First-principles data

low-density amorphous InGaZnO4 (4.75 g/cm³), O atom (bonded to 2 In and 1 Ga; 3.85 Å from the defect) at an O vacancy (charge +2; the missing O was bonded to 2 In and 1 Zn; nearest metals In at 2.5 Å, Zn at 2.6 Å, In at 2.7 Å, Ga at 3.3 Å and Ga at 3.6 Å) | HSE06 on r2SCAN geometries (remark: such values missed their lab check; a learned potential made the glass; the structure isn't a minimum in HSE06; includes a lasting rearrangement of the glass) | nuclear quadrupole coupling constant C_Q of ¹⁷O: 4.25 MHz